r2SCAN meta-GGA predicts that monoclinic HgBa5 (space group C2/m, No. 12) has a plasma energy of 1.50 eV, a r.m.s. Fermi speed of 2.29 ×10⁵ m/s, an interconnect figure of merit ρλ of 53.8 ×10⁻¹⁶ Ω m², a minimum plasma frequency of 1.22 eV, a largest principal plasma frequency of 1.90 eV and a ρ × λ (best axis) of 36.3 ×10⁻¹⁶ Ω m². r2SCAN meta-GGA predicts that monoclinic Pd4Ba3P4 (space group C2/m, No. 12) has a plasma energy of 3.07 eV, a r.m.s. Fermi speed of 3.92 ×10⁵ m/s, an interconnect figure of merit ρλ of 21.9 ×10⁻¹⁶ Ω m², a minimum plasma frequency of 2.52 eV, a largest principal plasma frequency of 3.72 eV and a ρ × λ (best axis) of 16.0 ×10⁻¹⁶ Ω m². r2SCAN meta-GGA gives tetragonal Zn11Sr (space group I41/amd, No. 141) a plasma energy of 4.18 eV, a r.m.s. Fermi speed of 8.10 ×10⁵ m/s, an interconnect figure of merit ρλ of 24.4 ×10⁻¹⁶ Ω m², a minimum plasma frequency of 3.84 eV, a largest principal plasma frequency of 4.33 eV and a ρ × λ (best axis) of 23.1 ×10⁻¹⁶ Ω m². r2SCAN meta-GGA predicts that rhombohedral Au4YCa2Sr (space group R-3m, No. 166) has a plasma energy of 4.81 eV, a r.m.s. Fermi speed of 5.91 ×10⁵ m/s, an interconnect figure of merit ρλ of 13.3 ×10⁻¹⁶ Ω m², a minimum plasma frequency of 4.39 eV, a largest principal plasma frequency of 5.01 eV and a ρ × λ (best axis) of 12.3 ×10⁻¹⁶ Ω m². r2SCAN meta-GGA gives orthorhombic Rh3Fr2O4 (space group Fmmm, No. 69) a plasma energy of 2.79 eV, a r.m.s. Fermi speed of 5.15 ×10⁵ m/s, an interconnect figure of merit ρλ of 33.0 ×10⁻¹⁶ Ω m², a minimum plasma frequency of 0.03 eV, a largest principal plasma frequency of 3.43 eV and a ρ × λ (best axis) of 21.8 ×10⁻¹⁶ Ω m². r2SCAN meta-GGA gives orthorhombic Mo3Nb2Ti3 (space group Immm, No. 71) a plasma energy of 5.29 eV, a r.m.s. Fermi speed of 3.72 ×10⁵ m/s, an interconnect figure of merit ρλ of 7.02 ×10⁻¹⁶ Ω m², a minimum plasma frequency of 4.85 eV, a largest principal plasma frequency of 6.04 eV and a ρ × λ (best axis) of 5.24 ×10⁻¹⁶ Ω m². r2SCAN meta-GGA gives orthorhombic Zn3Ir2La3 (space group Cmcm, No. 63) a plasma energy of 2.86 eV, a r.m.s. Fermi speed of 3.14 ×10⁵ m/s, an interconnect figure of merit ρλ of 20.6 ×10⁻¹⁶ Ω m², a minimum plasma frequency of 2.13 eV, a largest principal plasma frequency of 3.53 eV and a ρ × λ (best axis) of 14.3 ×10⁻¹⁶ Ω m². r2SCAN meta-GGA gives Sc4GeC2S (space group P-6m2) a plasma energy of 3.47 eV, a r.m.s. Fermi speed of 9.34 ×10⁵ m/s, an interconnect figure of merit ρλ of 38.7 ×10⁻¹⁶ Ω m², a minimum plasma frequency of 0.09 eV, a largest principal plasma frequency of 4.24 eV and a ρ × λ (best axis) of 25.8 ×10⁻¹⁶ Ω m². r2SCAN meta-GGA gives Mg8Pt2Zn (space group Immm) a plasma energy of 5.44 eV, a r.m.s. Fermi speed of 7.87 ×10⁵ m/s, an interconnect figure of merit ρλ of 14.0 ×10⁻¹⁶ Ω m², a minimum plasma frequency of 4.63 eV, a largest principal plasma frequency of 6.32 eV and a ρ × λ (best axis) of 11.0 ×10⁻¹⁶ Ω m². r2SCAN+U+rVV10 gives Na2AgMnBr6 (space group P1) a plasma energy of 1.28 eV, a r.m.s. Fermi speed of 3.25 ×10⁵ m/s, an interconnect figure of merit ρλ of 105 ×10⁻¹⁶ Ω m², a minimum plasma frequency of 1.11 eV, a largest principal plasma frequency of 1.45 eV and a ρ × λ (best axis) of 83.7 ×10⁻¹⁶ Ω m². r2SCAN meta-GGA predicts that tetragonal GaZn2Ir4Hf (space group P4/mmm, No. 123) has a plasma energy of 5.01 eV, a r.m.s. Fermi speed of 9.27 ×10⁵ m/s, an interconnect figure of merit ρλ of 18.5 ×10⁻¹⁶ Ω m², a minimum plasma frequency of 4.81 eV, a largest principal plasma frequency of 5.37 eV and a ρ × λ (best axis) of 16.5 ×10⁻¹⁶ Ω m². r2SCAN meta-GGA predicts that orthorhombic Cu2Pt3Co (space group Cmmm, No. 65) has a plasma energy of 4.02 eV, a r.m.s. Fermi speed of 4.39 ×10⁵ m/s, an interconnect figure of merit ρλ of 14.7 ×10⁻¹⁶ Ω m², a minimum plasma frequency of 3.44 eV, a largest principal plasma frequency of 4.45 eV and a ρ × λ (best axis) of 11.8 ×10⁻¹⁶ Ω m². r2SCAN meta-GGA predicts that cubic Rh4Ca3Ge4 (space group I-43m, No. 217) has a plasma energy of 2.61 eV, a r.m.s. Fermi speed of 3.57 ×10⁵ m/s and an interconnect figure of merit ρλ of 27.7 ×10⁻¹⁶ Ω m². r2SCAN+U gives Ag3CoPd3O8 (space group C2/m) a plasma energy of 2.31 eV, a r.m.s. Fermi speed of 3.51 ×10⁵ m/s, an interconnect figure of merit ρλ of 34.1 ×10⁻¹⁶ Ω m², a minimum plasma frequency of 1.59 eV, a largest principal plasma frequency of 2.95 eV and a ρ × λ (best axis) of 22.3 ×10⁻¹⁶ Ω m². r2SCAN meta-GGA gives orthorhombic ReTb2B6 (space group Pbam, No. 55) a plasma energy of 2.30 eV, a r.m.s. Fermi speed of 3.50 ×10⁵ m/s, an interconnect figure of merit ρλ of 35.5 ×10⁻¹⁶ Ω m², a minimum plasma frequency of 1.27 eV, a largest principal plasma frequency of 3.25 eV and a ρ × λ (best axis) of 18.4 ×10⁻¹⁶ Ω m². r2SCAN meta-GGA gives trigonal PtNiSr6 (space group P-31c, No. 163) a plasma energy of 1.71 eV, a r.m.s. Fermi speed of 2.72 ×10⁵ m/s, an interconnect figure of merit ρλ of 49.0 ×10⁻¹⁶ Ω m², a minimum plasma frequency of 1.67 eV, a largest principal plasma frequency of 1.81 eV and a ρ × λ (best axis) of 43.1 ×10⁻¹⁶ Ω m².